DFT results

Crystal  Symmetry  Method  Volume [Å³/atom]
3R-NbS2  R3m  vdW-DF3-opt2  19.1